[r2SCAN+rVV10] RbInAl2Te4 (I422): lowest optical vibration at Γ = -28 cm⁻¹, highest vibration at Γ, with the longitudinal shift = 340 cm⁻¹
[PBEsol] LiSrFe4P4 (P4/mmm): lowest optical vibration at Γ = 83 cm⁻¹, highest vibration at Γ, without the longitudinal shift = 483 cm⁻¹, root-mean-square frequency of the vibrations = 304 cm⁻¹
[r2SCAN+rVV10] defect chalcopyrite ZnGa2Se4: lowest optical vibration at Γ = 82 cm⁻¹, highest vibration at Γ, with the longitudinal shift = 277 cm⁻¹, polar coupling factor 1/ε∞ − 1/ε0 = 0.0441
[r²SCAN] CaNiN (P4_2/mmc): lowest optical vibration at Γ = 120 cm⁻¹